Calculated properties

- TiZr$_{4}$ (space group R$\bar{3}$m): TM near-Fermi-level density of states (DOS, window half-width ≈ 0.2 eV) 2.010 states/eV per atom
- TaAgCo$_{4}$ (space group F$\bar{4}$3m), at the lattice parameters of TaRhCo$_{4}$: GGA-PBEsol near-Fermi-level density of states (DOS, window half-width ≈ 0.2 eV) 1.366 states/eV per atom, spin polarization near the Fermi level -54.89 %, largest on-site spin moment 0.798 Bohr magnetons
- Cu3AuF8 (space group C2/m): HSE06+D3(BJ) (remark: not the ground state; doubtful) hole effective mass m$_{h}$* harmonically averaged over directions 3.389 m0
- Y2RhSi (space group Amm2): DFT-LDA near-Fermi-level density of states (DOS, window half-width ≈ 0.2 eV) 0.690 states/eV per atom, mean Fermi velocity ⟨v$_{F}$⟩ 2.998 10⁵ m/s
- GeSn$_{3}$ (space group I$\bar{4}$2d): HSE mean atomic volume 32 Å3/atom
- Pb$_{2}$CdSnSe$_{4}$ (space group R3m), uniaxially strained by +0.8% along [0001]: r²SCAN strain energy 0.270 meV per atom, uniaxial stress (+ tensile, − compressive) 0.413 GPa
- L12 VPd$_{3}$, ε$_{biax}$ = +2.4% in the (111) plane, all other strains zero: WC (remark: not the ground state) calculated bandgap energy 0.0 eV
- In$_{2}$GaAlO$_{6}$ (space group P$\bar{6}$m2): GGA-PBEsol (remark: doubtful) hole effective mass m$_{h}$* harmonically averaged over directions 1.802 m0
- Al3PTe2 (space group I4/mmm): GGA-PBEsol mean atomic volume 22 Å3/atom
- CaMgPtGe$_{2}$ (space group I$\bar{4}$m2): optB88-vdW near-Fermi-level density of states (DOS, window half-width ≈ 0.2 eV) 0.323 states/eV per atom
- Pb2HgSeTe2 (space group Imm2): HSE mean atomic volume 31 Å3/atom
- TiV$_{2}$CN$_{2}$ (space group P3m1), at the lattice parameters of TiW$_{2}$CN$_{2}$: r²SCAN (remark: without LO-TO splitting) highest-frequency Γ mode without LO–TO splitting 596 1/cm